## near-interface V_O–N defect in an a-Al₂O₃/ML WSe₂ stack, 1.7 Å into the amorphous Al2O3 from interface 1
HSE06+D3(BJ) results
remark: one site in one model; this method missed its lab check
isotropic N-14 hyperfine coupling of the atom with the most spin (charge state 0): 26.6 MHz

## N_O defect near the interface between amorphous Al₂O₃ and the amorphous In₃GaZn₂O₈ beneath it, 2.4 Å into the amorphous In3GaZn2O8 from interface 1, at a site bonded to 2 Ga + 1 Zn
HSE results
remark: one site in one model; this method missed its lab check
isotropic N-14 hyperfine coupling of the atom with the most spin (charge state +4): 42.5 MHz

## V_Ga near the HfO₂/(0001)-oriented GaN interface, 3.5 Å into the GaN from interface 1, the Ga face, (0001), of GaN against HfO2, at a site bonded to 4 N
HSE results
remark: one site in one model; this method missed its lab check
isotropic N-14 hyperfine coupling of the atom with the most spin (charge state -1): 18.0 MHz

## O vacancy with 2 of its neighboring O swapped for 2 N, near the a-HfO₂/a-In₂O₃ interface, 1.0 Å into the amorphous HfO2 from interface 1
HSE results
remark: one site in one model; involves a charge at which two N have bonded as N2 or its anion; the defect moves or rebonds away from this site; its depth differs with its charge; this method missed its lab check
isotropic N-14 hyperfine coupling of the atom with the most spin (charge state +5): 19.2 MHz

## N on O's site with added H near the interface of amorphous Al2O3 on amorphous InGaZn4O7, 0.3 Å into the amorphous Al2O3 from interface 1
HSE results
remark: one site in one model; this method missed its lab check
isotropic N-14 hyperfine coupling of the atom with the most spin (charge state +5): 51.2 MHz

## a Ga vacancy near the interface of SiO2 on the polar faces of Al0.25Ga0.75N, 5.8 Å into the Al0.25Ga0.75N from interface 1, the metal face, (0001), of Al0.25Ga0.75N against SiO2, at a site bonded to 4 N
HSE results
remark: one site in one model; the defect moves or rebonds away from this site; this method missed its lab check
isotropic N-14 hyperfine coupling of the atom with the most spin (charge state +4): 33.6 MHz